First-principles data

Q: What does transition-state theory on rev-vdW-DF2//r²SCAN+rVV10 give for the reaction Hf(NMe2)4 → Hf(NMe2)3* + NMe2* (Hf(NMe2)4 = tetrakis(dimethylamido)hafnium) at a full inhibitor layer of benzotriazole (bound by benzotriazole → C6H4N3* + ½ H2; 4.7 per nm²) on pristine Cu(111) (1.48 nm² slab cell, gas phase at 10 Pa) (remark: not checked against measurements; a surface atom is drawn up, over an unknown barrier; from a constrained structure, not a true saddle; the final products' energy is unknown; with estimated vibrations)?
A: The log10 of the site-normalised net rate (s⁻¹) at 150 °C, parallel reactions not considered is -42.4, the log10 of the site-normalised net rate (s⁻¹) at 250 °C, parallel reactions not considered is -35.4 and the log10 of the site-normalised net rate (s⁻¹) at 350 °C, parallel reactions not considered is -30.5.

Q: What does ωB97X-D3(BJ) give for Co(CH2CHCH2)(CO)3 + Zn(C2H5)2 → Co(C2H5)(CO)3 + Zn(CH2CHCH2)(C2H5) (gas-phase ligand exchange)?
A: The first reactant's reacting Co–C bond length is 1.99 Å, the Mayer's bond order for the reacting cobalt-carbon bond in the first-listed reactant is 1.93, the Hirshfeld charge of Co in the first reactant is -0.02 e, the d(Zn–C) of the reacting bond in the second reactant is 1.96 Å, the Zn-C Mayer BO (reacting bond, reactant 2) is 0.97 and the Hirshfeld charge at the Zn center of the second reactant is 0.48 e.

Task: estimate the LDA result for ZrO2:Te (3.12 cat%) in the monoclinic P21/c phase (σ = 0, single SQS configuration, Zr31TeO64) (remark: not checked against measurements).
Answer: pseudocubic lattice parameter, shortest axis 5.097 Å, intermediate pseudo-cubic cell parameter 5.182 Å and longest edge of the pseudocubic cell 5.258 Å

Task: estimate the HSE result for B_i in an m-HfO2(001) stack with Ti3AlC(001) electrodes on both sides (in the outermost electrode plane at interface 1, 7.5×10¹³ cm⁻²) (remark: one site in one model; run without spin; only its sign was checked against measurements).
Answer: Δφbn (positive if EWF rises) 0.08 eV

Q: What does r²SCAN+rVV10 give for SiMe2(OMe)2 adsorbed on α-cristobalite SiO2(101) with 4.9 single silanols per nm² (not dissociated, surface concentration 0.61E14 cm-2)?
A: The shortest hydrogen bond donated by surface O-H groups, H···O distance is 1.72 Å, the maximum change in C–O bond length upon adsorption is 0.017 Å, the maximum change in Si–O bond length upon adsorption is 0.015 Å and the maximum change in Si–C bond length upon adsorption is -0.011 Å.

Task: estimate the ωB97X-D3(BJ) result for the gas-phase protolysis Co(acac)2 + HCl → Co(acac)Cl + Hacac (Hacac: acetylacetone (enol), acac: acetylacetonate).
Answer: first reactant's reacting Co–O bond length 1.95 Å, Mayer's bond order for the reacting cobalt-oxygen bond in the first-listed reactant 0.97, Hirshfeld charge of Co in the first reactant 0.43 e, d(H–Cl) of the reacting bond in the second reactant 1.28 Å and H-Cl Mayer BO (reacting bond, reactant 2) 0.99

Task: estimate the HSE06 on r²SCAN geometries result for Ge-doped ZnO (P63mc, 2.78% of Zn sites substituted, 1.2×10²¹ cm⁻³) (neutral dopants on a regular lattice, r2SCAN cell of the dopant-free crystal, SOC off) (remark: this method missed its lab check; the Fermi level is uncertain).
Answer: height of the Fermi level above the valence band top 3.903 eV and increase in the optical gap ΔEg,opt 1.613 eV

Q: What does r²SCAN + Landauer transport give for the fcc Ir(111) / L10 TiAl(101) junction (bottom-to-top order, commensurate at 4:2 surface unit cells, ≤2.5% strain, close-packed directions aligned) (remark: this method missed its lab check on sharp joins of pure metals; an idealized interface; its magnetic state is unsure)?
A: The spin-up resistance-area product is 2.51 fΩ m² and the specific resistance for spin-down electrons is 2.76 fΩ m².